Calculations on Al₂Ga₂Co₃ (R3̄m, no. 166) with PET-OMat-S (machine-learned potential) (remark: without LO-TO splitting) yield a highest phonon wavenumber at q = 0 (without LO–TO splitting) of 355 cm-1.
Calculations on Fe5Zn2Si (Cmmm) with HSE06 (remark: not the ground state) yield a net magnetic moment μ of 1.3 μ_B/atom.
Calculations on zinc blende HgSe (F4̄3m, no. 216) (+3.6% [110]/[001] shear strain) with MS0 yield a strain energy of 2.743 meV per atom and a shearing stress (τ) of 0.843 GPa.
With HSE06, we obtain for Al₅In₂As₄Sb₃ (R3m, no. 160) ([0001] axis strained uniaxially by -0.75%) a computed E_gap of 0.4 eV.
With r2SCAN, we obtain for Ba₃C (Cmme, no. 67) a DOS within ~0.2 eV of EF of 1.368 states/eV per atom.
As measured, TlSe (I4/mcm) has a band gap of 0.74 eV (298 K). Calculations on tetragonal TlSe with HSE06 yield a computed E_gap of 0.7 eV.
Calculations on PbSnV₆ (Pm3̄, no. 200) (in the V₆AlSn lattice) with HSE06 yield a computed E_gap of 0.0 eV.
With HSE06, we obtain for Ba₄SbO₆ (R3̄c, no. 167) (remark: without LO-TO splitting) a highest phonon wavenumber at q = 0 (without LO–TO splitting) of 408 cm-1.
Calculations on PbGeS₂ (P4/mmm, no. 123) with r2SCAN yield a bulk modulus B of 62 GPa.
With MACE-MPA-0 (machine-learned potential), we obtain for Pt₂NiFe₉Mn₃ (Cm, no. 8) a Hill shear modulus of 34.11 GPa, a VRH Young's modulus of 93.18 GPa, a VRH Poisson's ratio of 0.366, a longitudinal wave speed cL in a polycrystal of 4.003 km s⁻¹, a transverse sound velocity vt of the polycrystalline aggregate of 1.842 km s⁻¹ and a θD^el of 267.7 K.
Calculations on rock salt TbTe ((110)-plane biaxial strain: -1%) with PBEsol (remark: doubtful: the cells may be in different spin or electronic states, so their differences needn't come from the stated change) yield a net magnetic moment μ of 2.8 μ_B/atom.
With PET-OMat-S+D3(BJ) (machine-learned potential), we obtain for NpNa₅O₆ (C2/m, no. 12) ((100)-plane biaxial strain: +2.25%) a strain energy of 4.875 meV per atom and a mean in-plane stress σ∥ (positive = tensile) of 2.653 GPa.